Simulation summary

When the alpha-quartz beryllium fluoride(0001) surface [P3_121] (7.0 Å thick film) is calculated with HSE06@PBE, the calculated bandgap is 9.45 eV.
When monoclinic Ge3Si5 [Pm] is calculated with DFT-HSE06, the calculated widest band gap in the vicinity of the Fermi level is 1.008 eV and the calculated energy gap between occupied and unoccupied states is 1.008 eV.